Calculated properties

4H-SiC(0001) slab with every top-layer silicon atom terminated by one hydrogen atom, reaction Si-H* + MoOCl4 → Si-MoOCl3* + HCl, 0.98 nm² cell by rev-vdW-DF2//r2SCAN+rVV10 (remark: r2SCAN+rVV10 missed its lab check on barriers; a lower path may exist; a spin crossing wasn't calculated; an electron probably moves on adsorption; on the hexagonally stacked one of this polytype's two terraces) → activation energy Ea referenced to the adsorbed state 2.50 eV
the aqueous cleavage of the Si-O bond of SiF3-OSiF3 (a cluster model of SiO2) by HF, 3 further explicit waters, etchant at 1 mol/L, associative path by ωB97M-V/SMD//B3LYP-D4 (remark: this method missed its lab check; no saddle was found, so a constrained structure stands in for it) → ΔG(isolated reactants → TS3) at 25 °C with Si-O bond breaking and H transfer in TS3 3.5 kJ/mol
In-Ga-Zn oxide (amorphous, 2:1:2 metal atomic ratio), Ga atom (bonded to 4 O at 1.81 to 1.89 Å), defect-free, quenched sample 4 by r2SCAN with semicore states (remark: such values missed their lab check; a learned potential made the glass) → C_Q (e²qQ/h) of ⁷¹Ga -8.7 MHz
gaseous GaFCl, name: chlorofluorogallium by binary-encounter-Bethe (BEB) theory on Hartree-Fock orbitals with an ωB97M-V threshold (remark: not checked against measurements) → σ_ion (total, electron impact, 10 eV) 0.0128 Å², σ_ion (total, electron impact, 12 eV) 0.161 Å², σ_ion (total, electron impact, 15 eV) 0.735 Å², σ_ion (total, electron impact, 20 eV) 2.15 Å², σ_ion (total, electron impact, 30 eV) 4.21 Å², σ_ion (total, electron impact, 50 eV) 6.04 Å²